Simulation summary

## Ag2Cu3Al8 in Cmmm, (110) surface, 20.5 Å film
optB86b-vdW results
remark: doubtful
work function: 4.50 eV

## Ba2SeH2 in I4/mmm
PET-MAD-S 1.6+D3(BJ) (machine-learned potential) results
shear modulus (Hill average): 22.04 GPa
Young's modulus (Hill average): 54.79 GPa
Poisson's ratio (Hill average): 0.243
longitudinal speed of sound in a polycrystal: 3.607 km/s
transverse speed of sound in a polycrystal: 2.103 km/s
elastic Debye temperature: 241.8 K

## Ta4MoC4 in I4/m
HSE06 results
remark: doubtful: it includes the strain energy of another functional's geometry
formation energy: -0.69 eV/atom

## ZrTaN3 in #62, Hf at the Ta position, 1 in 8
HSE06 results
substitution energy: 0.50 eV

## MgIrCoAl in F-43m, (110) surface, 16.8 Å film
PBEsol results
magnetic moment: 0.09 μB/atom

## Mg2SeIBr in #12
PBEsol+D3(BJ) results
remark: doubtful
electron effective mass: 0.38 m_e

## AuCu2Zn, (100) film, about 8 Å thick, with Hg for the outermost Au
vdW-DF-cx results
calculated band gap: 0.00 eV

## Sr4Ca4MgAg3 in #1
r²SCAN results
remark: doubtful: the cell and its end members may not have kept one structure
energy of mixing from SrCaAg and SrCaMg in the C2/m structure: 9.997 meV/atom

## AuAgSb (110) surface in #216, 4.5 Å film
HSE06 results
density of states within about 0.2 eV of the Fermi level: 0.424 states/eV per atom

## LaCo2GeN in #63
MACE-MPA-0 (machine-learned potential) results
volume: 14.3 Å³/atom

## LaNiSiN in #129, P at the N position, 1 in 8
SCAN+rVV10 results
remark: doubtful: it includes the strain energy of another functional's geometry
substitution energy: 1.96 eV

## AsS2 in P21, Co substituting for S (site 3 of 8), 1 in 16
rVV10 results
net spin moment of the cell: 1 μB
largest spin moment on one atom: 0.931 μB

## D022 Pd3In, Ti at the Pd position (site 2 of 2), 1 in 24
r²SCAN+SOC results
remark: doubtful: it includes the strain energy of another functional's geometry
substitution energy: -0.49 eV

## ZrGeSeTe3 in #36, sheet, 2 layers
HSE06+D3 results
ionization potential: 5.11 eV

## Co2NiAg in I4/mmm, (100) surface, 5.4 Å film
PET-OMat-S (machine-learned potential) results
surface energy: 1.78 J/m2

## BaCu3O4 in #65, Fe at the Cu position (site 2 of 2), 1 in 12
PBEsol results
lattice constant a: 5.466 Å
lattice constant b: 10.96 Å
lattice constant c: 3.929 Å
mean distance from the doped site to its 4 nearest neighbours: 1.833 Å
change in volume per atom: 0.059 %

## BaPdSi3 (100) surface in #107, 6.6 Å film
r²SCAN results
density of states within about 0.2 eV of the Fermi level: 0.530 states/eV per atom

## SrS2O6, sheet
MS2 results
ionization potential: 8.33 eV

## chalcopyrite ZnGeP2 in #122, Ir at the Zn position, 1 in 8
DD-RSH-CAM results
remark: doubtful
net spin moment of the cell: 0.992 μB

## IrSn2Pb2 in Pnc2
LAK results
remark: doubtful
refractive index at 589 nm: 2.830
extinction coefficient at 589 nm: 3.552

## TiVC2 (11-20) surface in #194, 7.4 Å film
r²SCAN results
spin polarisation near the Fermi level: 56.46 %
largest spin moment on one atom: 0.990 μB

## Nb2O5 in #12, Cr at the Nb position, 1 in 8
r²SCAN results
remark: doubtful: it relaxed to a cell whose proportions differ from the given one's by over 8%
net spin moment of the cell: 1 μB
largest spin moment on one atom: 0.824 μB

## monoclinic ZnAs2, Hg at the Zn position (site 2 of 2), 1 in 16
r²SCAN results
calculated widest gap near the Fermi level: 0.499 eV
calculated gap between filled and empty levels: 0.499 eV
expt.: undoped ZnAs2 (P21/c): band gap 0.92 eV

## Pb2SnSeTe2 (11-20) surface in #156, 8.9 Å film
r²SCAN results
ionization potential: 4.74 eV

## Ba3Al2Ge4 in C2/m, (010) surface, 8.7 Å film
HSE06 results
remark: doubtful
ionization potential: 3.11 eV

## Na2MnSnSe4 in #82
LDA results
calculated widest gap near the Fermi level: 0.945 eV
calculated gap between filled and empty levels: 0.945 eV

## BaAg2GeS4 in I222, (001) surface, 8.0 Å film
HSE12 results
calculated smallest direct gap: 3.154 eV

## Ba3SrTa2O9 in #164, C at the O position (6-fold site), 11.1% C
HSE06 results
lattice constant c: 7.506 Å
mean distance from the doped site to its 2 nearest neighbours: 2.348 Å
change in volume per atom: 3.054 %

## RhCo3 in #166
PBEsol results
elastic constant C13: 119.9 GPa
elastic constant C33: 443.4 GPa
elastic constant C44: 97.70 GPa
largest spin moment on one atom: 1.793 μB
Poisson's ratio (Hill average): 0.285

## In3As2Sb in #36
MACE-MPA-0 (machine-learned potential) results
shear modulus (Hill average): 19.41 GPa
Young's modulus (Hill average): 51.09 GPa
Poisson's ratio (Hill average): 0.316
Vickers hardness (empirical estimate): 2.930 GPa
longitudinal speed of sound in a polycrystal: 3.666 km/s
transverse speed of sound in a polycrystal: 1.901 km/s

## LiCrSe2 (11-20) surface in #166, 7.3 Å film
HISS results
largest spin moment on one atom: 3.246 μB

## B2 TiRu, Rh at the Ti position, 1 in 16
PBEsol results
density of states within about 0.4 eV of the Fermi level: 0.451 states/eV per atom